Relaxed structures from a DFT study of one Xe atom on free-standing monolayer h-BN with a triangular 16-atom hole (ten B and six N) whose 12 rim atoms are replaced by O; the relaxed defect's two sides differ

They can include metastable forms, forms that only their symmetry keeps from distorting, and reference structures, such as a clean host or a free molecule. Many lattices were held, and may come from another functional. Learned potentials proposed many of the starting structures, and made any amorphous part.

A sheet (54 B, 46 N, 12 O and 1 Xe atoms), relaxed in r2SCAN+rVV10:
113
Lattice="19.9864 0 0 -9.9932 17.3087 0 0 0 14" pbc="T T F"
O 5.025 1.325 5.883
O 14.96 1.325 5.888
N 7.475 1.428 5.923
N 9.992 1.441 5.938
N 12.509 1.428 5.926
B 6.185 2.094 5.897
B 13.799 2.094 5.899
B 8.73 2.155 5.918
B 11.254 2.155 5.919
N 6.159 3.556 5.889
N 8.722 3.599 5.894
N 11.263 3.599 5.894
N 13.826 3.556 5.889
O -1.225 3.687 5.892
O 1.223 3.689 5.882
O 3.66 3.689 5.883
O 16.325 3.689 5.886
B -2.45 4.349 5.916
B -0.001 4.348 5.92
B 4.906 4.309 5.897
B 7.443 4.297 5.891
B 9.992 4.32 5.89
B 12.542 4.297 5.892
B 15.079 4.31 5.899
B 2.449 4.35 5.91
N 4.975 5.76 5.924
N 7.477 5.754 5.894
N 9.992 5.769 5.885
N 12.507 5.754 5.894
N 15.01 5.76 5.926
B 6.232 6.483 5.917
B 8.738 6.493 5.89
B 11.247 6.493 5.89
B 13.753 6.483 5.919
N 6.245 7.933 5.937
N 13.74 7.933 5.94
N 8.748 7.954 5.894
N 11.237 7.954 5.894
B 7.494 8.668 5.918
B 9.992 8.713 5.891
B 12.491 8.668 5.919
N 7.492 10.119 5.924
N 12.493 10.119 5.925
N 9.992 10.195 5.889
B 8.713 10.903 5.898
B 11.272 10.903 5.897
O 8.628 12.292 5.886
O 11.357 12.293 5.885
B -7.452 13.012 5.913
B 7.45 13.012 5.916
O -7.412 14.404 5.891
O 7.411 14.404 5.896
B -6.229 15.133 5.918
B 6.228 15.135 5.928
O -6.187 16.523 5.881
O 6.187 16.524 5.897
B -5.001 17.255 5.908
B 5.001 17.255 5.918
B 9.993 -0.002 5.984
N -2.48 5.789 5.971
N -0.001 5.79 5.99
N 2.478 5.79 5.967
B -3.737 6.496 5.969
B -1.242 6.513 6.01
B 1.241 6.513 6.008
B 3.735 6.497 5.966
N -3.746 7.936 6.009
N 3.744 7.937 6.006
B -4.997 8.654 5.986
B 4.995 8.654 5.984
N -4.993 10.096 6.007
N 4.991 10.096 6.006
B -6.236 10.824 5.968
B 6.234 10.824 5.967
N -6.219 12.266 5.968
N 6.218 12.266 5.97
B -4.974 12.976 6.006
B 4.973 12.976 6.009
N -4.98 14.413 5.986
N 4.979 14.413 5.992
B -3.732 15.126 6.004
B -1.245 15.141 6.048
B 3.731 15.127 6.01
N -3.74 16.56 5.965
N -1.248 16.583 6.005
N 1.246 16.583 6.007
N 3.739 16.56 5.971
B -2.499 17.295 5.965
B 2.498 17.295 5.968
N -1.247 7.948 6.059
N 1.246 7.948 6.057
B -2.499 8.659 6.053
B -0.001 8.666 6.079
B 2.497 8.659 6.051
N -2.497 10.098 6.081
N -0.001 10.102 6.109
N 2.495 10.098 6.079
B -3.743 10.815 6.051
B -1.249 10.818 6.104
B 1.247 10.818 6.103
B 3.742 10.815 6.05
N -3.734 12.254 6.056
N -1.245 12.257 6.107
N 1.243 12.257 6.107
N 3.732 12.255 6.057
B -2.488 12.975 6.076
B -0.001 12.979 6.102
B 2.487 12.975 6.078
N -2.487 14.413 6.054
N -0.001 14.421 6.078
N 2.486 14.414 6.057
B 1.244 15.141 6.05
Xe 1.339 0.767 8.119

A sheet (54 B, 46 N, 12 O and 1 Xe atoms), relaxed in r2SCAN+rVV10:
113
Lattice="19.9864 0 0 -9.9932 17.3087 0 0 0 14" pbc="T T F"
O 5.026 1.326 6.559
O 14.961 1.326 6.565
N 7.476 1.429 6.599
N 9.993 1.442 6.614
N 12.51 1.429 6.603
B 6.186 2.095 6.573
B 13.8 2.095 6.576
B 8.731 2.156 6.594
B 11.255 2.156 6.595
N 6.16 3.557 6.567
N 8.723 3.599 6.571
N 11.264 3.599 6.571
N 13.826 3.557 6.566
O -1.224 3.688 6.575
O 1.224 3.688 6.576
O 3.661 3.689 6.567
O 16.325 3.69 6.565
B -2.45 4.349 6.595
B 0 4.346 6.606
B 2.45 4.349 6.597
B 4.907 4.31 6.578
B 7.444 4.298 6.57
B 9.993 4.321 6.567
B 12.543 4.298 6.568
B 15.079 4.31 6.576
N -2.479 5.79 6.647
N 2.479 5.79 6.649
N 4.975 5.761 6.604
N 7.478 5.755 6.573
N 9.993 5.77 6.562
N 12.508 5.754 6.57
N 15.011 5.76 6.601
B -3.736 6.497 6.643
B 3.736 6.497 6.647
B 6.233 6.484 6.598
B 8.738 6.494 6.568
B 11.248 6.494 6.566
B 13.754 6.484 6.593
N 6.245 7.933 6.618
N 13.741 7.933 6.611
N 8.749 7.955 6.572
N 11.237 7.955 6.57
B 7.495 8.669 6.597
B 9.993 8.714 6.568
B 12.492 8.669 6.592
N 7.492 10.12 6.604
N 12.494 10.12 6.598
N 9.993 10.196 6.566
B -6.235 10.825 6.638
B 6.235 10.825 6.647
B 8.714 10.904 6.577
B 11.272 10.904 6.572
N -6.218 12.267 6.638
N 6.219 12.267 6.65
O 8.629 12.293 6.566
O 11.358 12.293 6.558
B -7.451 13.012 6.586
B 7.451 13.012 6.596
O -7.412 14.405 6.564
O 7.412 14.405 6.575
B -6.229 15.135 6.595
B 6.229 15.136 6.606
O -6.187 16.525 6.564
O 6.187 16.525 6.574
N -3.74 16.561 6.639
N 3.74 16.561 6.649
B -5.001 17.256 6.587
B -2.499 17.296 6.64
B 2.499 17.296 6.646
B 5.002 17.256 6.596
B 9.993 -0.001 6.659
N 0 5.789 6.67
B -1.241 6.513 6.686
B 1.241 6.513 6.687
N -3.745 7.937 6.68
N -1.246 7.948 6.732
N 1.246 7.948 6.733
N 3.745 7.937 6.684
B -4.996 8.655 6.657
B -2.498 8.66 6.724
B 2.498 8.66 6.727
B 4.996 8.655 6.663
N -4.992 10.097 6.678
N 4.992 10.097 6.684
B -3.742 10.816 6.721
B 3.742 10.816 6.728
N -3.733 12.255 6.726
N 3.733 12.255 6.734
B -4.973 12.977 6.677
B -2.488 12.976 6.748
B 4.973 12.977 6.688
N -4.98 14.414 6.658
N -2.487 14.414 6.726
N 2.487 14.414 6.734
N 4.98 14.414 6.671
B -3.732 15.127 6.678
B -1.245 15.142 6.722
B 1.245 15.142 6.726
B 3.732 15.127 6.688
N -1.247 16.584 6.679
N 1.247 16.584 6.683
B 0 8.667 6.753
N -2.496 10.098 6.751
N 0 10.103 6.781
N 2.496 10.098 6.755
B -1.248 10.819 6.776
B 1.248 10.819 6.778
N -1.244 12.258 6.78
N 1.244 12.258 6.782
B 0 12.98 6.776
B 2.488 12.976 6.755
N 0 14.421 6.752
Xe -0.001 0 7.442
